With HSE06 ΔSCF on r²SCAN+rVV10 geometries, we obtain for a Hf atom (bonded to O and 11 C, and to O of the surface) of intact adsorbed Hf(MeCp)2Me(OMe) on hydroxylated monoclinic HfO2(-111), with 2.3 terminal OH and 2.3 bridging OH per nm² (coverage 0.76 per nm²) (remark: its lab check passed, but had no case like this; its calibration, in a metal, may not carry over; less sure for a transition metal in a compound) a Hf 4f7/2 binding energy (referenced to the vacuum level of the adsorbate-free surface, calibrated to one measured line) of 20.97 eV.